* Na2YKI5Br in P1: r²SCAN+D3(BJ)-ATM CBM effective mass 2.39 m₀
* cubic HfAuAl in F-43m, #216: rMGGAC CBM effective mass 0.35 m₀
* orthorhombic HfSi2GeO8 in Cmm2, #35: DFT (LDA) CBM effective mass 0.47 m₀
* trigonal Zr2CN4 in P-3m1, #164: DFT-PBEsol CBM effective mass 0.79 m₀
* rhombohedral CsKScInCl6 in R3, #146: SCAN+rVV10 (remark: doubtful) CBM effective mass 1.60 m₀
* trigonal Ti3Pt3Pb2Si in P3m1, #156: DFT-PBEsol (remark: doubtful: two programs disagree under PBEsol) CBM effective mass 0.72 m₀
* monoclinic HfSn2S5Se in Cm, #8: DFT-r2SCAN CBM effective mass 0.82 m₀
* rhombohedral MgSc2GeO6 in R3, #146: r²SCAN+D3(BJ)-ATM CBM effective mass 0.96 m₀
* monoclinic SnGe5S2Te4 in Cm, #8: DFT-HSE06 (remark: doubtful) CBM effective mass 0.23 m₀
* monoclinic K3Na3H4F2 in Cm, #8: DFT-r2SCAN CBM effective mass 0.64 m₀
* triclinic Zn3InAlSe3S3 in P1, #1: r²SCAN+D4 CBM effective mass 0.21 m₀
* tetragonal LiGaTe2 in P-4m2, #115: DFT-r2SCAN (remark: doubtful) CBM effective mass 0.16 m₀
* Sn3Se2I2 in C2/m: r²SCAN+rVV10 CBM effective mass 0.31 m₀
* cubic RbVN2 in Fd-3m, #227: DFT-r2SCAN CBM effective mass 0.25 m₀
* monoclinic Li3PSSe3 in Cm, #8: DFT-HSE06 (remark: doubtful) CBM effective mass 1.01 m₀
* Cd7Se6Te in R3m: DFT-HSE06 CBM effective mass 0.11 m₀
* KZrSbO5 in C2/c: DFT-r2SCAN CBM effective mass 0.52 m₀
* tetragonal RbK2TeF in P4/mmm, #123: HLE17 CBM effective mass 0.35 m₀
* tetragonal NaAlHfO4 in I-4, #82: TM CBM effective mass 0.54 m₀
* rhombohedral Sn2GeSi5 in R3m, #160: HISS CBM effective mass 0.27 m₀
* CsPSO2 in Immm: DFT-PBEsol (remark: doubtful) CBM effective mass 2.38 m₀
* monoclinic Ag2Na3H5 in C2/m, #12: DFT-HSE06 CBM effective mass 0.61 m₀
* orthorhombic Cu2S3 in Fdd2, #43: DFT-r2SCAN CBM effective mass 0.56 m₀
* monoclinic Sr3Al2As3P in C2, #5: DFT (LDA) CBM effective mass 0.53 m₀
* cubic KNaBaSn in F-43m, #216: AM05 CBM effective mass 0.11 m₀
* Be2TeSe in Cmmm: WC CBM effective mass 0.46 m₀
* orthorhombic Sc3In2AlN6 in Amm2, #38: DFT-r2SCAN CBM effective mass 0.37 m₀
* tetragonal PbCl2F in I4/mmm, #139: vdW-DF (remark: doubtful: the gap is so narrow that the bands may be inverted) CBM effective mass 0.28 m₀
* half-Heusler TiPdGe: DFT-r2SCAN CBM effective mass 1.18 m₀
* rhombohedral Hg4ZnS4Se in R3m, #160: TASK CBM effective mass 0.07 m₀
* tetragonal ScInN2 in P4mm, #99: DFT-PBEsol CBM effective mass 0.29 m₀
* Ba3SrSSe3 in Pmmm: DFT-r2SCAN (remark: doubtful) CBM effective mass 0.43 m₀